| compound | symmetry | case | method | remark | result |
|---|---|---|---|---|---|
| Ba3SrNi4Si4 | I4mm | - | MACE-MPA-0 (machine-learned potential) | - | polycrystalline transverse sound velocity 1.684 km s⁻¹; Debye temperature from elastic constants 187.4 K |
| GaNbO4 | C2/m | +4.5% biaxial strain in the (010) plane, other dimensions held | r2SCAN | - | lowest q = 0 optical phonon frequency ν_opt (minus sign if imaginary) 111.4 1/cm |
| Sc2Ge | P-3m1 | - | rVV10 | without LO-TO splitting | maximum zone-center phonon frequency (no LO-TO splitting) 219 1/cm |
| orthorhombic CaLaNi2Si4 (calcium lanthanum nickel silicide) | Amm2, no. 38 | pressurized to 2 GPa | r2SCAN | - | lowest q = 0 optical phonon frequency ν_opt (minus sign if imaginary) 117.2 1/cm |